First-principles data

r²SCAN+rVV10 predicts that monoclinic Sr4SiI4 (C2/m, no. 12) (spin polarization neglected) has an E_f of -1.51 eV per atom.
rev-vdW-DF2 gives orthorhombic CNCl (Pmmn, no. 59) a ρ_calc of 1.71 g/cm^3 and a signed distance to the hull of all other phases (positive above) of 447 meV per atom.
a calculation of effective masses (r²SCAN on HSE06's structure, without spin-orbit coupling) gives tetragonal BePdS2 (P4_2/mmc, no. 131) a lightest principal electron mass of 0.19 m_e, an electron effective mass in the heaviest direction of 0.36 m_e, an electron DOS mass of 0.71 m_e, an interband spacing to the next-higher band at the electron band edge of 2.04 eV, a smallest splitting between the lowest and next conduction bands near the conduction band minimum of 1.86 eV and an energy of the lowest opposite-spin conduction state above the conduction band minimum of 0.00 eV.
r²SCAN predicts that cubic LiCu2Si (Fm-3m, no. 225) has a net magnetization of 0.00 μB per atom.